r2SCAN+rVV10 gives Ba₂TeI₃ in P1̄ a magnetic moment per atom of 0.00 μ_B/atom. r²SCAN gives PbPd₂Y₂Dy₃ in I4̄2m (remark: 4f moments left out) a magnetic moment per atom of 0.00 μ_B/atom. r²SCAN gives CoFePr₂Si₆ in Cm (remark: 4f moments left out) a magnetic moment per atom of 0.00 μ_B/atom. r²SCAN predicts that WBe12 in I4/mmm has a magnetic moment per atom of 0.00 μ_B/atom. r²SCAN predicts that ZrBaRa₂O₅ in P4/mmm has a magnetic moment per atom of 0.00 μ_B/atom. r2SCAN+rVV10 gives ZnKSb in P6̄m2 a magnetic moment per atom of 0.00 μ_B/atom. r²SCAN gives AlNiZr in P6̄2m a magnetic moment per atom of 0.00 μ_B/atom. HSE06+D3 predicts that Pb₂TlO₂Br in P2₁/m has a magnetic moment per atom of 0.00 μ_B/atom. r²SCAN gives CdK₂SiO₄ in P2₁ a magnetic moment per atom of 0.00 μ_B/atom. r²SCAN gives CuNdOSe in P4/nmm (remark: 4f moments left out) a magnetic moment per atom of 0.00 μ_B/atom. r2SCAN+rVV10 predicts that GdSCl in Pmmn has a magnetic moment per atom of 0.00 μ_B/atom. r²SCAN gives Re₄TbSi₂ in Cmmm (remark: 4f moments left out) a magnetic moment per atom of 0.00 μ_B/atom. r2SCAN+rVV10 predicts that silver metasilicate in P2₁2₁2₁ has a magnetic moment per atom of 0.00 μ_B/atom. r2SCAN+rVV10 gives α-quartz-type gallium arsenate a magnetic moment per atom of 0.00 μ_B/atom. r²SCAN gives NaLiBa2H6 in Fm-3m a magnetic moment per atom of 0.00 μ_B/atom. LDA gives AuRhMg₂ in P4/mmm a magnetic moment per atom of 0.00 μ_B/atom.